Computed values

In₆IrO₁₂ (R3̄, #148) by r2SCAN, by a search for non-collinear orders -> net moment with spins free to turn 0.00 μB per formula unit
TiCrRuSi (F4̄3m, #216) by r2SCAN -> shear modulus 77 GPa, Young's modulus 206 GPa
NaSbF₆ (sodium hexafluoroantimonate) (Ia3̄, #206) by HSE06 -> theoretical band gap 7.48 eV
PdCuC (P6₃/mmc, #194) by r2SCAN -> density 8.08 g/cm³, energy above competing phases 260 meV/atom, cohesive energy 5.03 eV/atom, states at Fermi level 0.28 per eV per atom